Ba2Pt3AuGa4 [P-4m2], neutral Au interstitial, 30-atom cell / r2SCAN+SOC / DOS within ~0.4 eV of EF: 0.465 states/eV per atom
LaY4As5 [C2/m], (110) facet, 7.8 Å thick layer / rMS-RPBEl / CBM depth below vacuum: 3.24 eV
Rb2AcLaS4 [P2/m], I substituting for S (next to 2 Ac, 1 La and 3 Rb), 1 in 16 / DFT (r2SCAN) / cell parameter a: 7.628 angstrom / lattice parameter b: 4.397 angstrom / unit cell dimension c: 8.138 angstrom / mean dopant–neighbour distance over the 6 closest atoms: 3.406 angstrom / relative change in volume per atom: 1.357 %
K3NiO2 [P41212], neutral Ni vacancy, 24-atom cell, from the pure elements / DFT-PBEsol / defect formation energy: 1.01 eV